Computed values

With r2SCAN+U shifted to the HSE06 gap, we obtain for MoPO4 (Cmcm) a static refractive index n(0) of 1.88, an electronic contribution to the dielectric constant of 3.55, a real refractive index (589 nm) of 1.92, a long-wavelength Δn of 0.078, a birefringence at 589 nm of 0.084 and an Abbe's number of 36.
Calculations on hexagonal EuMgZn (P$\bar{6}$2m) with r2SCAN yield a magnitude of C$_Q$(Mg) of 1.43 MHz and a highest NQR transition frequency for Mg of 0.396 MHz.